Calculated properties

We ran r2SCAN+rVV10 on a sheet of SbPO4 (space group P21/m) (2 layers) and found that its ionization potential is 6.70 eV.
We ran DFT-PBE on the (11-20) surface of SrMg2Bi2 (space group P-3m1) (4.8 Å film) and found that its ⟨dNN⟩ is 2.998 angstrom, its separation of the film's two opposite outermost atomic planes is 2.875 angstrom and its minimum distance between any two atoms is 2.903 angstrom.
When the (10-10) surface of wurtzite InN (space group P63mc) (9.2 Å film) is calculated with DFT-PBEsol, the conduction band minimum below the vacuum level is 4.84 eV. In the lab, InN (P63mc) shows an electron affinity of 5.8 eV (approximate).
When a free-standing 2D crystal of B₃P₂N is calculated with DFT-PBEsol, the conduction band minimum below the vacuum level is 3.59 eV.
When Tl_{Cd} (next to 3 S and 1 Te) in monoclinic Cd₂MgZnS₃Te (space group Pm) (1 in 8) is calculated with DFT-PBEsol, the energy of substitution is 1.44 eV.
We ran HSE06@PBE on V_{O}[0] (site 1 of 4) in rhombohedral CdInAlO₄ (space group R3m) (28-atom cell) and found that its theoretical widest DOS gap near the Fermi level EF is 1.970 eV and its theoretical electronic gap between occupied and empty levels is 1.970 eV.
When CuGaW2O8 (space group C2/c) is calculated with DFT (r2SCAN), the harmonic average of the effective mass of holes over crystal directions is 2.511 mₑ.
We ran SevenNet-l3i5 (machine-learned potential) on a (112̄0) slab of rhombohedral Li₄Mg₂AuGa (space group R3m) (11.5 Å film) and found that its specific surface energy is 0.49 J m-2.
When a free-standing 2D crystal of Bi₃SbAs₂Se₃Te₆ is calculated with PET-OMAD-S (machine-learned potential), the ΔE_mix vs. isostructural 2D BiSbSeTe₂ and 2D BiAsSeTe₂ is 6.736 meV atom⁻¹.
We ran PET-MAD-S 1.6 (machine-learned potential) on monoclinic AlGaP₂ (space group Cm) and found that its atomic volume is 20.4 A^3/atom.
We ran PBE+D3(BJ) on the (001) surface of rock-salt InAs (space group Fm-3m) (16.9 Å film) (remark: doubtful: it includes the strain energy of another functional's geometry) and found that its specific surface energy is 0.62 J m-2. Measurements on InAs (F-43m) find a surface energy of 0.43 J/m² (single crystal, (110) face, indentation).
We ran PET-OMat-S (machine-learned potential) on a neutral Te-on-Ge antisite (site 1 of 2) in SnGeTe2 (space group Pm) (24-atom cell, from the pure elements) and found that its formation enthalpy is 0.76 eV.